Task: estimate the HSE06 result for interstitial H in amorphous InGaZnO4 of low density (4.75 g/cm³) (168-atom sample no. 8, Fermi level at the conduction band minimum, against ½H2) (remark: a learned potential made the glass; the activation energy is too high, to judge by measurements).
Answer: E_form,min + E_mig (long-range), charge +1 0.46 eV